| compound | space group | theory | result |
|---|---|---|---|
| Mn$_2$InAl | P4/mmm, no. 123 | DFT-PBEsol | stiffness matrix element C12 59.09 GPa; stiffness matrix element C13 95.24 GPa; stiffness matrix element C33 166.1 GPa; stiffness matrix element C44 92.49 GPa; maximum local spin moment 2.465 Bohr magnetons; ν$_{VRH}$ 0.258 |
| NbIrCoAl | F$\bar{4}$3m, no. 216 | DFT-PBEsol | stiffness matrix element C12 196.9 GPa; stiffness matrix element C44 119.6 GPa; maximum local spin moment 1.503 Bohr magnetons; ν$_{VRH}$ 0.339; longitudinal sound velocity v$_l$ (polycrystalline) 5.560 km s⁻¹; transverse elastic wave velocity in the polycrystal 2.743 km s⁻¹ |
| AuMnS2 | R-3m | DFT-PBEsol | stiffness matrix element C12 50.54 GPa; stiffness matrix element C13 91.39 GPa; stiffness matrix element C33 362.1 GPa; stiffness matrix element C44 28.24 GPa; maximum local spin moment 1.932 Bohr magnetons; ν$_{VRH}$ 0.326 |